When the 48 Ga atoms in In-Ga-O in the amorphous phase (In:Ga at. ratio 1:2) (non-defective cell, melt-quench realization 7) is calculated with HSE06 on r²SCAN geometries (remark: such values missed their lab check; a learned potential made the glass), the overall mean magnitude of the ⁷¹Ga NMR quadrupolar coupling C_Q is 17.5 MHz, the average absolute nuclear quadrupole coupling constant (C_Q) of ⁷¹Ga for the 31 sites with 4-fold oxygen coordination is 18.0 MHz, the average absolute nuclear quadrupole coupling constant (C_Q) of ⁷¹Ga for the 14 sites with 5-fold oxygen coordination is 17.0 MHz and the average absolute nuclear quadrupole coupling constant (C_Q) of ⁷¹Ga for the 3 sites with 6-fold oxygen coordination is 15.6 MHz.